Calculated properties

r²SCAN+SOC gives orthorhombic Sr2Mg2PdPtSi4 (C222) a V/N of 19.5 Å³ per atom.
PBEsol gives monoclinic FrBrCl (C2/m) (at 1 GPa) a V/N of 38.4 Å³ per atom.